Computed values

When the Si–Ti complex (Si_Al–Ti_Al) in 2H-AlN (charge +1, spin 1/2, about C1 symmetry, nucleus: Al with 4 N at 1.88 to 1.89 Å, 3.14 Å from the atom with the most spin) is calculated with PBEsol on HSE06 geometries (remark: the isotropic part lacks core polarization), the isotropic ²⁷Al hyperfine coupling a is 10.8 MHz and the axial ²⁷Al hyperfine coupling b (A∥ = a + 2b) is 0.86 MHz.
When Tc replacing Al in alpha-Al2O3 (charge +3, spin 1/2, about C1 symmetry, nucleus: Al with 6 O at 1.79 to 2.11 Å, 2.91 Å from the atom with the most spin) is calculated with PBEsol on HSE06 geometries (remark: the isotropic part lacks core polarization), the isotropic ²⁷Al hyperfine coupling a is 22.8 MHz and the axial ²⁷Al hyperfine coupling b (A∥ = a + 2b) is 1.90 MHz.